DFT results

crystal	system	method	QTAIM (Bader) charge of the reacting O atom at the transition state [e]	QTAIM (Bader) charge of the reacting H atom at the transition state [e]	QTAIM (Bader) charge of the reacting Si atom at the transition state [e]	QTAIM (Bader) charge of the reacting N atom at the transition state [e]
α-cristobalite SiO2(101) with 4.9 single silanols per nm²	reaction O-H* + SiH3(NSi2H6) → O-SiH3* + disilazane (first ligand exchange), 1.63 nm² cell	r²SCAN+rVV10	-1.58	0.54	2.88	-2.19